Calculated properties

Formula  Symmetry  Theory  B0 [GPa]
Cd3HgSe2Te2  Cmm2  PET-OMAD-S (machine-learned potential)  45